r²SCAN run on ZrTa₃ (space group Cmmm, no. 65) finished: shear modulus = 47.4 GPa, Young's modulus = 129 GPa, Poisson ratio = 0.37, density = 13.8 g/cm³, hydrostatic bulk modulus = 161 GPa, universal anisotropy index = 0.27
r²SCAN run on BaLa₂MnS₅ (space group I4/mcm, no. 140) finished: bulk over shear modulus = 1.87, longitudinal sound speed = 4.64 km/s, transverse sound speed = 2.60 km/s, mean sound speed = 2.89 km/s, Debye temperature = 295 K, minimum lattice thermal conductivity = 0.65 W/(m K)
r²SCAN run on Sm(IO3)3 (space group P21/c) finished: bulk over shear modulus = 1.65, longitudinal sound speed = 3.31 km/s, transverse sound speed = 1.92 km/s, mean sound speed = 2.13 km/s, Debye temperature = 252 K, minimum lattice thermal conductivity = 0.63 W/(m K)
r²SCAN run on Ti2TaPtN (space group P4/mmm) finished: site moments (Ti) = 0.23 μB, site moments (Ta) = 0.10 μB
r2SCAN+rVV10 run on SrFeC (space group P4/nmm, no. 129) finished: log moment slope with log volume = 2.13, hydrostatic bulk modulus = 57.9 GPa
r²SCAN run on PdPtAl₃ (space group P3m1, no. 156) finished: elastic constant (C11) = 253 GPa, elastic constant (C12) = 105 GPa, elastic constant (C13) = 93.9 GPa, elastic constant (C33) = 302 GPa, elastic constant (C44) = 79.0 GPa, elastic constant (C14) = 7.5 GPa
r²SCAN run on La₄InGe (space group P2₁/m, no. 11) finished: magnetisation = 0.033 T, spin polarisation at Fermi level = 27 %
r²SCAN run on Ag3Zn (space group P63/mmc) finished: unscreened plasma energy of free electrons = 8.31 eV, least unscreened plasma energy over polarisations = 7.81 eV, plasmonic quality −ε1/ε2 at 633 nm = 4.7, sunlight absorbed by an opaque piece = 11 %, daylight through a 10 nm film = 43 %, width of hyperbolic range = 0.00 eV
r²SCAN run on LaZn₁₁Ga (space group C2/m, no. 12) finished: states at the Fermi level = 0.23 per eV per atom
r2SCAN+rVV10 run on tristrontium diantimonide (space group Pnma, no. 62) finished: mean Bader basin volume (Sr) = 22.8 Å³, mean Bader basin volume (Sb) = 59.3 Å³
r2SCAN shifted to the HSE06 gap run on Ti₃Ni₄Bi₄ (space group I4̄2m, no. 121) finished: refractive index at 589 nm (across c) = 4.17, refractive index at 589 nm (along c) = 4.42
r²SCAN run on TiNb₄Al (space group P2₁/m, no. 11) finished: resistivity times mean free path along worst axis = 12.9 ×10⁻¹⁶ Ω m²